Calculated properties

Ta2Pt9Zn in P4/mmm by r2SCAN => ε″ (interband, 0.5 eV) 11, ε″ (interband, 0.75 eV) 19, ε″ (interband, 1 eV) 36, ε″ (interband, 1.25 eV) 40, ε″ (interband, 1.5 eV) 35, ε″ (interband, 2 eV) 33
LaRuGa4 in Pmma by r2SCAN => ε″ (interband, 3 eV) 16, ε″ (interband, 5 eV) 11
Pt2AuAl in P4/mmm by r2SCAN => ε″ (interband, 3 eV) 8.8, ε″ (interband, 5 eV) 6.3
YScRhZn in F-43m by r2SCAN => ε″ (interband, 0.5 eV) 68, ε″ (interband, 0.75 eV) 50, ε″ (interband, 1 eV) 19, ε″ (interband, 1.25 eV) 8.6, ε″ (interband, 1.5 eV) 5.3, ε″ (interband, 2 eV) 8.1
TiTaInC in P-6m2 by r2SCAN => ε″ (interband, 0.5 eV) 35, ε″ (interband, 0.75 eV) 41, ε″ (interband, 1 eV) 32, ε″ (interband, 1.25 eV) 28, ε″ (interband, 1.5 eV) 25, ε″ (interband, 2 eV) 16
Sr3Mg2Zn4 in C2/m by r2SCAN => ε″ (interband, 3 eV) 4.2, ε″ (interband, 5 eV) 3.0
Ca5Ag5Zn2 in C2/m by r2SCAN => ε″ (interband, 3 eV) 3.3, ε″ (interband, 5 eV) 3.1
Ba2Pd2In3 in C2/m by r2SCAN => ε″ (interband, 3 eV) 9.1, ε″ (interband, 5 eV) 4.4
delta1-molybdenum mononitride by r2SCAN => ε″ (interband, 0.5 eV) 25, ε″ (interband, 0.75 eV) 47, ε″ (interband, 1 eV) 36, ε″ (interband, 1.25 eV) 16, ε″ (interband, 1.5 eV) 9.1, ε″ (interband, 2 eV) 4.5
NiPd3As2 in Ibam by r2SCAN => ε″ (interband, 0.5 eV) 76, ε″ (interband, 0.75 eV) 32, ε″ (interband, 1 eV) 21, ε″ (interband, 1.25 eV) 23, ε″ (interband, 1.5 eV) 19, ε″ (interband, 2 eV) 14
Sc2Se in P63/mmc by r2SCAN => ε″ (interband, 3 eV) 7.7, ε″ (interband, 5 eV) 7.7
Dy4RhCd in F-43m by r2SCAN => ε″ (interband, 3 eV) 13, ε″ (interband, 5 eV) 5.7
Cs3Hg2SnBr9 in P-3m1 by r2SCAN+rVV10 => ε″ (interband, 0.5 eV) 0.00, ε″ (interband, 0.75 eV) 0.02, ε″ (interband, 1 eV) 5.7, ε″ (interband, 1.25 eV) 16, ε″ (interband, 1.5 eV) 4.2, ε″ (interband, 2 eV) 1.2
SnGeSe3 in P-31m by r2SCAN+rVV10 => ε″ (interband, 0.5 eV) 11, ε″ (interband, 0.75 eV) 2.0, ε″ (interband, 1 eV) 0.10, ε″ (interband, 1.25 eV) 1.1, ε″ (interband, 1.5 eV) 2.9, ε″ (interband, 2 eV) 7.0
Zr3Ni2RhAl3 in P-62m by r2SCAN => ε″ (interband, 3 eV) 15, ε″ (interband, 5 eV) 9.0
BaCu4As3 in P4/mmm by r2SCAN => ε″ (interband, 0.5 eV) 43, ε″ (interband, 0.75 eV) 16, ε″ (interband, 1 eV) 14, ε″ (interband, 1.25 eV) 21, ε″ (interband, 1.5 eV) 14, ε″ (interband, 2 eV) 6.2
La2Rh2Au in P4/mbm by r2SCAN => ε″ (interband, 3 eV) 13, ε″ (interband, 5 eV) 8.9
Mg3Hf5 in Pmm2 by r2SCAN => ε″ (interband, 0.5 eV) 95, ε″ (interband, 0.75 eV) 56, ε″ (interband, 1 eV) 42, ε″ (interband, 1.25 eV) 35, ε″ (interband, 1.5 eV) 32, ε″ (interband, 2 eV) 24
Y4PtPSe2 in P2/m by r2SCAN => ε″ (interband, 3 eV) 8.1, ε″ (interband, 5 eV) 7.9
Rh3Ir4Pt2 in C2/m by r2SCAN => ε″ (interband, 0.5 eV) 231, ε″ (interband, 0.75 eV) 114, ε″ (interband, 1 eV) 71, ε″ (interband, 1.25 eV) 54, ε″ (interband, 1.5 eV) 44, ε″ (interband, 2 eV) 34
Zr2ZnGe2 in C2/m by r2SCAN => ε″ (interband, 0.5 eV) 65, ε″ (interband, 0.75 eV) 43, ε″ (interband, 1 eV) 35, ε″ (interband, 1.25 eV) 30, ε″ (interband, 1.5 eV) 25, ε″ (interband, 2 eV) 21
Mg5In6Sn in Immm by r2SCAN => ε″ (interband, 0.5 eV) 162, ε″ (interband, 0.75 eV) 84, ε″ (interband, 1 eV) 64, ε″ (interband, 1.25 eV) 57, ε″ (interband, 1.5 eV) 46, ε″ (interband, 2 eV) 19
ZrNiAl-type LaPtSn by r2SCAN => ε″ (interband, 0.5 eV) 24, ε″ (interband, 0.75 eV) 23, ε″ (interband, 1 eV) 21, ε″ (interband, 1.25 eV) 27, ε″ (interband, 1.5 eV) 29, ε″ (interband, 2 eV) 23
UNi2In in Fm-3m by r2SCAN => ε″ (interband, 0.5 eV) 96, ε″ (interband, 0.75 eV) 73, ε″ (interband, 1 eV) 38, ε″ (interband, 1.25 eV) 22, ε″ (interband, 1.5 eV) 18, ε″ (interband, 2 eV) 17